amorphous SiO2 with 4.1 OH per nm², reaction O-H* + O-SiCl3* → (O)2SiCl2* + HCl (later ligand exchange; following O-H* + SiCl4 → O-SiCl3* + HCl; the grafted Si is bonded to one O of the surface), 1.45 nm² cell by rev-vdW-DF2//r2SCAN+rVV10 (remark: not checked against measurements; one patch of a glass that a learned potential made) -> reaction energy to the separated products 0.35 eV, ΔE_rxn (adsorbed products, before desorption) 0.13 eV, desorption energy of the gaseous product 0.22 eV
freestanding Hf0.5Zr0.5O2 membrane with (001) faces and 12 cation layers, derived from the polar oIII polymorph (Pca2_1), c-axis polarization, alternating hafnium and zirconium planes, uptake of 1 OH⁻ per 26 Å² on the positive face and as many H⁺ on the negative face by r2SCAN on r2SCAN+rVV10 geometries (remark: not checked against measurements; sensitive to the arrangement of H) -> E_vac(P+ face) − E_vac(P− face) 0.60 eV
InGaZnO4 (amorphous, low density, 4.75 g/cm³), O atom (bonded to 1 In and 2 Ga; 2.80 Å from the defect) at an O vacancy holding one H (charge +1; as H on metal; the missing O was bonded to 1 In, 1 Ga and 1 Zn; nearest metals Zn at 1.8 Å, Ga at 2.2 Å, In at 2.2 Å, Ga at 3.2 Å and Zn at 3.7 Å) by r²SCAN (remark: not checked against measurements; a learned potential made the glass; without the cell's charged background, about 0.2 eV higher per unit of positive charge; with the core hole its sign may differ) -> initial-state O 1s core-level binding energy shift relative to the O average in the defect-free film 0.39 eV, ΔE_B(O 1s, initial state) with respect to the same site in the defect-free cell 0.29 eV
(0001) surface of β-Si3N4 bearing 6.0 NH2 and 6.0 NH per square nanometer, band of the N-H stretch of hydrogen-bonded NH bonded to two Si (the lower in wavenumber of 2 such; one mode per cell) at the reacting site after the step N-H* + SiMe3Cl → N-SiMe2Cl* + CH4, 1.5 nm² surface cell by PBEsol (remark: the product may have lower forms) -> average interatomic distance in the bonds that stretch 1.052 Å
elementary step Mo(NH2)Cl2* → MoCl2* + NH2* on the Mo/N termination of β-Mo2N(001) by optB88-vdW//rev-vdW-DF2 (remark: this method puts whole depositions too far uphill) -> ΔE_rxn (species adsorbed separately) 0.16 eV
a-HfO2 (6.7 OH/nm²), reaction O-H* + SiMe2(tBu)(NMe2) → O-SiMe2(tBu)* + HNMe2 (SiMe2(tBu)(NMe2) = (tert-butyl)(dimethylamino)dimethylsilane), 1.19 nm² slab cell, gas phase at 10 Pa by transition-state theory on r2SCAN+rVV10 (remark: this method missed its lab check on sticking probabilities; one patch of a glass that a learned potential made) -> log10(net TOF / s⁻¹) at 150 °C, without competing reactions -7.6, log10(net TOF / s⁻¹) at 250 °C, without competing reactions -6.9, log10(net TOF / s⁻¹) at 350 °C, without competing reactions -6.5, log10(net TOF / s⁻¹) at 450 °C, without competing reactions -6.2
WOCl3 adspecies on the Si termination of tetragonal WSi2(112) by rev-vdW-DF2 (remark: the surface itself rearranges; some starts fell apart, so it may be short-lived) -> smallest bond length between W of the adsorbate and Si of the surface 2.54 Å, minimum W-W bond length between adsorbate and surface 3.13 Å, smallest bond length between Cl of the adsorbate and Si of the surface 2.20 Å, smallest bond length between O of the adsorbate and Si of the surface 1.71 Å, smallest bond length between O of the adsorbate and W of the surface 2.08 Å, longest tungsten-chlorine bond length in the adsorbate 2.67 Å
wurtzite Al0.75Sc0.25N containing 16.7 at.% yttrium relative to total cations, (0001) monodomain film, in-plane biaxial strain -3%, a single quasi-random Al28Sc12Y8N48 configuration by r²SCAN (remark: not checked against measurements) -> elastic modulus C11 275 GPa, elastic modulus C12 153 GPa, elastic modulus C13 130 GPa, elastic modulus C33 248 GPa, elastic modulus C44 65 GPa
O2* ⟶ 2 O* on CoSi2(111) with Si termination by RPBE//rev-vdW-DF2 (remark: it probably has a faster way to split; no saddle, as the path falls straight to the products; a reactant or product has no intact minimum) -> barrier along the proposed path, relative to the gas-phase reactant -1.38 eV
Co-doped orthorhombic Pbcn HfO2 with 6.25% of cation sites doped and charge-compensating O vacancies on 3.12% of O sites, σ = 0, single SQS configuration, Hf30Co2O62 by HSE06 on r2SCAN+rVV10 geometries (remark: not checked against measurements) -> calculated E_g (counting any defect levels) 4.0 eV
one Sc atom on a perfect, vacancy-free 1H-WSe2 ML sheet (freestanding) by rev-vdW-DF2 on r2SCAN+rVV10 geometries (remark: the same calculation in r2SCAN+rVV10 missed its lab check) -> E_b at the lowest-energy site, relative to the free atom (positive = bound) 1.49 eV, transition-state energy for penetration relative to the free atom 0.13 eV
(0001) face of ruthenium with 25% of its hcp hollows filled by oxygen in a 2×2 superstructure, B atom (bonded to 3 Cl, and to Ru of the surface) of intact adsorbed BCl3, θ = 0.99 nm⁻² by RPBE ΔSCF on r2SCAN+rVV10 geometries (remark: not checked against measurements; at best metastable, as a reacted form is lower) -> B 1s binding energy shift relative to B bonded to 3 Cl in gas-phase BCl3, with the work function of the adsorbate-free surface added -3.74 eV
reaction Mo(N(CH3)2)4(g) + 4 CH3OH(g) → Mo(s) + 4 HCN(g) + 4 CO(g) + 12 H2(g) + 4 CH3(g) by rev-vdW-DF2 (remark: this method missed its lab check, putting depositions too far uphill) -> reaction energy from total electronic energies 19.79 eV, Gibbs free energy of reaction at 200 °C and 1 bar partial pressure of each gas 3.84 eV, Gibbs free energy of reaction at 300 °C and 1 bar partial pressure of each gas 1.23 eV, Gibbs free energy of reaction at 400 °C and 1 bar partial pressure of each gas -1.40 eV
amorphous In-Ga oxide (In:Ga = 1:1), In atom (bonded to 5 O; 3.95 Å from the defect) at interstitial H (charge -1; as H on metal; nearest metals In at 1.8 Å, Ga at 2.3 Å, Ga at 2.9 Å, In at 3.0 Å and Ga at 3.2 Å) by HSE06 on r2SCAN geometries (remark: such values missed their lab check, which had only other elements; a learned potential made the glass; usually not the lowest form at this charge) -> ¹¹⁵In C_Q 191 MHz
disordered RuO2 layer on Ru(0001), with 3.8 OH per nm² (a model of ruthenium's native oxide), tricarbonyl(trimethylenemethane)ruthenium adsorbed on a full inhibitor layer of bis(dimethylamino)dimethylsilane (bound by SiMe2(NMe2)2 + H* → SiC4H12N* + C2H7N; 1.9 per nm²), 1.57 nm² cell by r2SCAN+rVV10 (remark: one patch of a glass that a learned potential made) -> minimum O(molecule)–H(inhibitor) distance 2.45 Å, precursor Ru height above the top non-hydrogen atom of the undisturbed layer 1.9 Å, Bader charge of the adsorbate 0.00 e
gas-phase dissociation SnF4(py) → SnF3(py) + F, py: pyridine by r2SCAN-D4//ωB97X-D3(BJ) (remark: not checked against measurements) -> BDE(0 K) 4.77 eV
gas-phase ion-pair formation e⁻ + Pt(CO)2(CNMe) → Pt(CO)(CNMe)⁻ + CO⁺ + e⁻, CNMe: methyl isocyanide by PBE0-D3(BJ)//ωB97X-D3(BJ) (remark: not checked against measurements) -> thermodynamic threshold (T = 0 K) 14.27 eV
rutile germanium dioxide, interstitial As (As_i) by DD-RSH-CAM (remark: a lower state may be missing; the guest may have taken a host atom's site; an unsure finite-size correction; the host's gap may be too wide; this method missed its lab check) -> charge-state transition level (5+/3+) referenced to the VBM 2.79 eV, charge-state transition level (5+/3+) under the CBM 2.44 eV
C2H4 adsorbed on bare Rh(111), coverage 1.01 per nm², intact by RPBE -> shortest C_ads–Rh_surf bond distance 2.18 Å
hydroxylated α-Al2O3(0001), with 15.3 bridging OH per nm², reaction O-AlMe2* + O3 → O-AlMe(OOOMe)* (oxidant's insertion; following O-H* + AlMe3 → O-AlMe2* + CH4; the grafted Al is bonded to one O and one OH of the surface), 1.37 nm² cell by ωB97M-V//r2SCAN+rVV10 (remark: not checked against measurements; a barrierless path may exist; a lower path may exist; a spin crossing wasn't calculated; its electronic state is in doubt; one determinant describes ozone poorly; the surface has already gained unpaired spins) -> transition-state energy relative to the adsorbed state 0.37 eV, overall kinetic barrier (largest cumulative energy climb between any state and a later one) 0.37 eV
WO2(OH)2(H2O)2 + C2H5NO2 = WO2(C2H4NO2)(OH)(H2O) + 2 H2O (aqueous), ligand, in any protonation state: glycinate by ωB97M-V/C-PCM//B3LYP-D4 with no outer waters (remark: not checked against measurements, and ωB97M-V/SMD's mean absolute error on binding constants is 8.1 log units) -> base-10 logarithm of the equilibrium constant at 25 °C 7.2
AlMe3 adsorbed on Si(100)-(2×1), with one NH2 and one H on each dimer, and every NH2 on the same side of the row, intact molecule, surface coverage 0.85 nm^-2 by r2SCAN+rVV10 (remark: not checked against measurements) -> adsorption energy with respect to half a free trimethylaluminum dimer -0.80 eV
reaction Ni(acac)* + H* → Ni* + Hacac* on Al/Ni-terminated NiAl(110), Hacac: acetylacetone (enol), acac: acetylacetonate by harmonic transition-state theory on r2SCAN+rVV10//rev-vdW-DF2 (remark: the same calculation in rev-vdW-DF2 missed its lab check on barriers; the saddle is only one stage's, and another may be higher; DFT didn't follow the whole path) -> log10 of the forward rate constant in site⁻¹ s⁻¹ at 200 °C and unit coverages -7.3, log10 of the forward rate constant in site⁻¹ s⁻¹ at 300 °C and unit coverages -3.7, log10 of the forward rate constant in site⁻¹ s⁻¹ at 400 °C and unit coverages -1.2, log10 of the backward rate constant in site⁻¹ s⁻¹ at 300 °C and unit coverages 11.5
Mo-doped monoclinic Hf0.5Zr0.5O2 (P21/c) with 12.5% of cation sites doped and charge-compensating cation vacancies on 6.25% of cation sites, σ = 0, single SQS configuration, Zr14Hf12Mo4O64 by LDA (remark: not checked against measurements) -> mean optical dielectric constant 5.50